Calculated properties

An In atom (neighbours O at 2.03, 2.15, 2.15 and 2.31 Å; H at 1.81 Å; nearest metal Zn at 3.16 Å; 1.81 Å from the defect) at an O vacancy holding two H (charge 0; as two H on metals; the missing O was bonded to 2 In and 2 Zn; nearest metals In at 2.0 Å, Zn at 2.2 Å, In at 2.3 Å, Zn at 2.5 Å and Zn at 3.5 Å) in amorphous InGaZnO4 of low density (5.53 g/cm³) was studied in HSE06 ΔSCF on r²SCAN geometries (remark: not checked against measurements; a learned potential made the glass), where its core-level In 3d binding-energy shift (relative to its element's mean in the defect-free film) equals 0.19 eV.